1. Al₁₆GeAs₁₅ (I4̄3m): r2SCAN meta-GGA mean atomic volume 23.0 A^3/atom